Computed values

Compound	Symmetry	Case	Functional	Remark	Lowest principal value of the migration dipole tensor, P<sub>saddle</sub> − ⟨P<sub>ground</sub>⟩ with the ground state averaged over its orientations (positive when it dilates the lattice) [eV]	Intermediate principal value of the saddle-point elastic dipole tensor relative to the orientation-averaged ground state (positive = expansive) [eV]	ΔP<sub>max</sub>, largest principal elastic dipole of the transition state after subtracting the orientation-averaged ground-state dipole (positive for dilatation of the crystal) [eV]
hafnon (hafnium silicate)	-	Fe<sub>i</sub> diffusion, path: the lowest for long-range travel along one line, charge +3	PBEsol	the supercell may bias an open shell's anisotropy; not checked against measurements	-2.2	1.3	3.4
zircon (ZrSiO<sub>4</sub>)	-	Cl<sub>i</sub> diffusion, path: the lowest for long-range travel along one line, charge +1	r2SCAN	a rival form or path lies close; not checked against measurements	-6.5	0.3	18.8
zincblende zinc sulphide	F-43m	As<sub>i</sub> diffusion, path: the lowest for long-range travel, charge -1	PBEsol	a rival form or path lies close; not checked against measurements	-6.4	-1.6	3.2
fcc nickel	-	vacancy-mediated rhenium diffusion on the nickel sublattice, path: the lowest for long-range travel	RPBE	a rival form or path lies close; this method missed its lab check	-4.2	-1.8	6.2
α-quartz GeO2	P3121	Co migration by the interstitial mechanism, path: the lowest for long-range travel along one line, charge +2	PBEsol	a rival form or path lies close; the supercell may bias an open shell's anisotropy; not checked against measurements	-3.2	-2.7	2.9
Nb	Im-3m	Sn migration by the vacancy mechanism, path: the lowest for long-range travel, on Nb's site, paired with a vacancy of Nb	r2SCAN	a rival form or path lies close; an unconfirmed saddle; the same calculation in PBEsol missed its lab check	-3.5	1.8	3.2
wurtzite beryllium oxide	P6<sub>3</sub>mc	vacancy-mediated sulfur diffusion on the oxygen sublattice, path: the lowest for long-range travel within one plane, charge +2	r2SCAN	a rival form or path lies close; not checked against measurements	-8.6	1.8	11.4
m-zirconium dioxide	-	Pd<sub>i</sub> diffusion, path: the lowest for long-range travel within one plane, charge +2	r2SCAN	not checked against measurements	-5.8	10.9	30.7